Computed values

crystal & case & functional & average Bader charge per Ag atom [e] & average Bader charge per Hf atom [e] & average Bader charge per O atom [e] \\
\hline
Pca2₁ HfO2 with 6.25% Ag on cation sites, compensated by vacancies on 4.69% of O sites & fully relaxed, single Hf30Ag2O61 SQS & r²SCAN+rVV10 & 0.63 & 2.72 & -1.36 \\